TaNb₃C₂ [No. 31], (100) surface plane, 4.6 Å thick film / HSE (remark: doubtful: it includes the strain energy of another functional's geometry) / specific surface energy: 3.3 J/m2
Ru2Co2NiAl5 [Amm2], (010) surface, 4.1 Å film / r²SCAN / ⟨d_NN⟩: 2.459 angstrom / slab thickness between the outermost nuclei: 2.781 angstrom / shortest interatomic distance: 2.391 angstrom